DFT results

Formula; Case; Theory; Remark; Lattice thermal conductivity at 300 K with defect scattering from the mass difference only [W/m-K]
4H-carborundum; silver substitutional on silicon, 4H, Si(h) site, charge state -1, 2 unpaired electrons, free-carrier scattering neglected, defect concentration 1×10²⁰ cm⁻³, directionally averaged; r2SCAN + T-matrix and Boltzmann transport; "this method missed its lab check on dopants that give free carriers; leaves out scattering by the defect's spin or reorientation; may not be converged in the phonon mesh; rough, as its electronic state depends on the k-points; the force constants are rough; sensitive to a small gap between the defect's levels"; 178